Simulation summary

* Al4CdP4Se [R3m, No. 160]: HSE06 formation energy -0.71 eV/atom
* potassium fluoroselenite [P2_1/m, No. 11]: r2SCAN+rVV10 formation energy -1.69 eV/atom
* AuInY [P-62m, No. 189]: r2SCAN formation energy -0.87 eV/atom
* AlO3Sb [Pcca, No. 54]: HSE06 formation energy -2.13 eV/atom